{"formula": "beta-Si3N4", "sg": "P63/m", "case": "B on Si's site next to Hf on Si's site, charge 0, C1 but nearly Cs symmetry, local vibrational mode: the highest of 3, mostly of atoms other than the defect's B, in a phonon gap", "xc": "r²SCAN", "share of the mode's kinetic energy (on an N 1.70 Å from the defect's B)": 0.53, "share of the mode's kinetic energy (on an N 1.57 Å from the defect's B, the higher in share of 2 such)": 0.08, "share of the mode's kinetic energy (on a nearby Si, the higher in share of 2 such)": 0.07, "share of the mode's kinetic energy (on a nearby Si, the lower in share of 2 such)": 0.07, "share of the mode's kinetic energy (on an N 1.57 Å from the defect's B, the lower in share of 2 such)": 0.07}
{"formula": "monoclinic HfO2", "sg": "P2_1/c", "case": "S-H pair (S_O–H_i), charge -1, at a 3-fold site of O, C1 symmetry, local vibrational mode: the 3rd highest of 3", "xc": "r²SCAN", "share of the mode's kinetic energy (on the defect's H)": 0.89, "share of the mode's kinetic energy (on an O 2.28 Å from the defect's H)": 0.06}